Calculated properties

r2SCAN meta-GGA run on CoSi2 (Fm-3m), cleavage through a sheet of N on Si sites in the (111) plane, fluorite-type structure, 2.05 N per nm² or 1 per 4 primitive cells of the plane, neutral cell, cut between atomic planes 1.53 Å apart, with Si outermost on both sides (remark: not checked against measurements; r2SCAN probably overstates the clean faces' magnetism) finished: segregation energy per N atom from the bulk to the relaxed fracture surface (negative for an embrittler) = -1.89 eV, relative change in relaxed W_sep vs. the pure crystal = -18.4 %, ideal work of separation to form two relaxed surfaces = 2.74 J m-2